Simulation summary

cubic MoBaO₃, substitutional Na on the Ba site, with 12.5% sodium / DFT-r2SCAN / lattice parameter a 4.019 Å / average of the 12 shortest interatomic distances from the doping site 2.827 Å / ΔV/V (per-atom volumes) -1.453 %
Mo₂Nb₂Ta₃P₇ (P3m1), substitutional Hf on the Nb site (site 2 of 2), 1 of 6 replaced / DFT-r2SCAN / lattice parameter a 3.303 Å / lattice constant c 23.01 Å / average of the 6 shortest interatomic distances from the doping site 2.585 Å / ΔV/V (per-atom volumes) 0.578 %